Crystal & System & Theory & Remark & Bond dissociation energy at 0 K [eV] \\
\hline
Cl atom loss from gaseous HfCl(NH2)3 to form Hf(NH2)3 & - & CCSD(T)//ωB97X-D3(BJ) & not checked against measurements & 5.47 \\
the gas-phase dissociation SiBr(NMe2)2 → Si(NMe2)2 + Br & - & r2SCAN-D4//ωB97X-D3(BJ) & not checked against measurements & 2.53 \\
gas-phase dissociation SbEt2 → SbEt + C2H5 & - & r2SCAN-D4//ωB97X-D3(BJ) & not checked against measurements & 1.91 \\
the gas-phase dissociation MnBr(CO)4 → Mn(CO)4 + Br & - & r2SCAN-D4//ωB97X-D3(BJ) & not checked against measurements; a ground state's spin is unsure & 3.34 \\
cleavage of the SiF3–O2CH bond in gas-phase SiF3(O2CH) & - & r2SCAN-D4//ωB97X-D3(BJ) & not checked against measurements & 4.98 \\
gas-phase dissociation AlMe(NMe2)2 → AlMe(NMe2) + NMe2 & - & B2GP-PLYP-D3(BJ)//ωB97X-D3(BJ) & not checked against measurements & 3.92 \\
the gas-phase dissociation Lu(OH)2 → Lu(OH) + OH & - & r2SCAN-D4//ωB97X-D3(BJ) & not checked against measurements & 4.80 \\
gas-phase dissociation GeCl3(dmae) → GeCl3 + dmae & dmae: 2-dimethylaminoethoxo & ωB97M-V//ωB97X-D3(BJ) & not checked against measurements & 3.77 \\